crystal, space group, case, theory, remark, result, experiment
FeBaSeO₆, "P312, no. 149", lattice fixed to that of BaFeTeO₆, r²SCAN+rVV10, doubtful, net spin moment 0.22 μB/atom, -
Au₉Nb₂Hf, "P3̄m1, no. 164", -, MACE-MPA-0 (machine-learned potential), -, volume 18.4 Å3/atom, -
Pt₂PdFe, "P4/mmm, no. 123", uniaxially strained by -1.5% along [110], HSE06 hybrid DFT, -, "density of states N(E) averaged over approximately EF ± 0.2 eV 0.426 states/eV per atom; largest on-site spin moment 3.830 μB; strain energy per atom 3.204 meV atom⁻¹; σ (uniaxial, tension positive) -4.419 GPa", -
Mg3HgSe2Te2, R3m, -, DFT (PBEsol), -, CBM effective mass 0.08 m_0, -
AlCoGe, "P4/nmm, no. 129", -, r2SCAN meta-GGA, -, density of states N(E) averaged over approximately EF ± 0.4 eV 0.358 states/eV per atom; spin polarisation in the vicinity of the Fermi level 18.72 %; largest on-site spin moment 0.659 μB, -
Pb₂AuNi, "P3̄m1, no. 164", (101̄0) plane strained biaxially by -2.4%, HSE06 hybrid DFT, doubtful, strain energy per atom 5.107 meV atom⁻¹, -
SnAu, "Cmcm, no. 63", -, HISS, doubtful: it includes the strain energy of another functional's geometry, relative energy vs. the P63/mmc polymorph 72.63 meV atom⁻¹, -
Ga3Al3TeSe2S3, P31m, -2% biaxial strain in the (0001) plane, rVV10, -, calculated minimum direct energy gap 1.530 eV, -
V₂ZrS₄Se₂, "P3̄m1, no. 164", -, r²SCAN+rVV10, -, volume 20.5 Å3/atom, -
TiIrRhIn, I-4m2, -, PBEsol+SOC, -, calculated VBM–CBM gap 0.00 eV, -
CdPt₅, "Cmmm, no. 65", -, WC, -, density of states N(E) averaged over approximately EF ± 0.2 eV 0.959 states/eV per atom, -
AlCd, P-6m2, 3 + 3 superlattice, HSE06 hybrid DFT, -, calculated VBM–CBM gap 0.00 eV, -
ZnHg₂BeS₄, "P3m1, no. 156", -, MS-PBEl, doubtful: it includes the strain energy of another functional's geometry, E_f -0.39 eV atom⁻¹, -
ZnCoFeV, "F4̄3m, no. 216", -, r2SCAN meta-GGA, -, volume 11.4 Å3/atom, -
BeMgGe₂As₃P, "P1, no. 1", -, DFT (PBEsol), -, hole effective mass (harmonic mean over directions) 0.195 m_0; Hill shear modulus 36.42 GPa; E_Hill 92.68 GPa; highest Γ-point phonon frequency of the simulation cell 516.6 cm⁻¹; MgBeGe₂P₄–MgBeGe₂As₄ mixing energy (I4̄ endmembers as reference) 1.697 meV atom⁻¹; ν (Hill average) 0.272, -
IrCoBaAs₂, "F222, no. 22", -, BLYP, doubtful: it includes the strain energy of another functional's geometry, BaIr₂As₂–BaCo₂As₂ mixing energy (I4/mmm endmembers as reference) 8.349 meV atom⁻¹, -
Rb₂Se, "Fdd2, no. 43", -, r2SCAN meta-GGA, -, ρ_calc 3.352 g/cc; mean nearest-neighbour distance 3.369 Å; unit cell dimension a 10.17 Å; lattice parameter b 18.59 Å; c 5.239 Å; mean distance between the rubidium site and the 8 closest atoms 3.622 Å, Rb2Se (Fm-3m): density = 3.22 g/cm³
Au₂NaKS₂, "Amm2, no. 38", -, vdW-DF, -, volume 27.1 Å3/atom, -
Al5P3Sb2, R3m, -, r²SCAN50, -, calculated VBM–CBM gap 2.73 eV, -
BiLaNa₂Te₄, "P2/m, no. 10", -, PET-OMat-S (machine-learned potential), -, Hill shear modulus 14.49 GPa; E_Hill 36.66 GPa; ν (Hill average) 0.265; vL (polycrystal) 2.885 km/s; aggregate shear-wave velocity VS 1.631 km/s; Debye temperature from elastic wave velocities 166.0 K, -
InPdPt, "C2/m, no. 12", +3.6% shear deformation between [010] and [001], HISS, -, calculated VBM–CBM gap 0.00 eV, -
RhCu4Al5, P4/mmm, -, DFT (PBEsol), without LO-TO splitting, top zone-centre optical mode 367 cm⁻¹, -
NaRbH₂Cl₄, "I422, no. 97", -, DD-RSH-CAM+SOC, -, calculated VBM–CBM gap 8.37 eV, -
Rb₄HCl₃, "Cmmm, no. 65", at 2 gigapascals, HSE06 hybrid DFT, -, calculated minimum direct energy gap 5.266 eV, -
BiSbSTeSe, "Cm, no. 8", (100) plane strained biaxially by +2%, r²SCAN+D3(BJ), -, calculated VBM–CBM gap 0.42 eV, -
Cs₃SO₄H, "P4̄3m, no. 215", -, DFT (PBEsol), -, calculated minimum direct energy gap 2.897 eV, -
SnTiBa₂O₆, "Fm3̄m, no. 225", -, r2SCAN meta-GGA, -, unit cell dimension a 8.132 Å; ρ_calc 6.635 g/cc; mean nearest-neighbour distance 2.173 Å; d_min(Ti–first shell) 1.985 Å; largest Ti–ligand distance in the first coordination shell 1.985 Å, -
AlGaAsSb, "Pmm2, no. 25", (001) plane strained biaxially by -1.5%, DFT (PBEsol), -, volume 25.4 Å3/atom, -
PbSn₂Si, "P3m1, no. 156", -, DFT-LDA, -, volume 30.2 Å3/atom, -
Rh3Al, P63/mmc, -, PET-MAD-S 1.6 (machine-learned potential), -, volume 13.6 Å3/atom, -
Bi₄SOSe₂Cl₄, "Cm, no. 8", "+4.5% [001] uniaxial strain, lateral dimensions fixed", MS-PBEl, -, calculated VBM–CBM gap 1.71 eV, -
Ru₃Zr₂Hf, "P4/mmm, no. 123", -, DFT-LDA, -, density of states N(E) averaged over approximately EF ± 0.2 eV 0.302 states/eV per atom, -